At the r2SCAN+rVV10 level, the reaction O-H* + MoO2Cl2 → O-MoO2Cl* + HCl (first ligand exchange) on hydroxylated m-HfO2(-111) slab carrying 2.3 terminal OH, 2.3 bridging OH and 2.3 H2O per square nanometre (periodic cell with a 1.31 nm² cross section) (remark: other bonds change too; the saddle covers only part of the step) shows a TS bond length of the new H-Cl bond of 1.78 angstrom, a TS bond length of the new Mo-O bond of 2.00 angstrom, a TS bond length of the scissile O-H bond of 1.06 angstrom and a TS bond length of the scissile Mo-Cl bond of 3.31 angstrom.

At the r2SCAN+rVV10 level, the reaction O-ZnCl* + H2O → O-Zn(OH)* + HCl (co-reactant's ligand exchange; following O-H* + ZnCl2 → O-ZnCl* + HCl; the grafted Zn is bonded to one O and two OH of the surface) on hydroxylated β-Ga2O3(010) surface (5.8 terminal OH nm⁻², 5.8 bridging OH nm⁻²) (1.37 nm² slab cell) (remark: the reference surface relaxed to a lower form) shows a d(H–Cl) at the TS (bond formed) of 1.42 angstrom, a d(Zn–O) at the TS (bond formed) of 1.94 angstrom, a TS bond length of the O–H bond that is cleaved of 1.38 angstrom, a TS bond length of the Zn–Cl bond that is cleaved of 4.47 angstrom and a lower bound on the imaginary frequency of the transition state of 54 1/cm.

At the r2SCAN+rVV10 level, the reaction H2O(g) + Cl* → OH* + HCl(g) (exchange with a surface group; the molecule's H atom bonds to the surface group's Cl atom, and the rest of the molecule stays on the surface) at a surface Al atom on AlN (10-10) surface, otherwise clean (H* on an N next to the site, 1.23 nm² cell) (remark: the saddle may be that of another motion) shows a d(H–Cl) at the TS (bond formed) of 1.30 angstrom, a TS bond length of the O–H bond that is cleaved of 2.30 angstrom, a TS bond length of the Al–Cl bond that is cleaved of 3.48 angstrom and a lower bound on the imaginary frequency of the transition state of 59 1/cm.